Q: What does DFT (PBEsol) give for 6H-SiC (initial space group P63mc, form 2)?
A: The energy relative to the R3m structure is -0.16 meV/atom.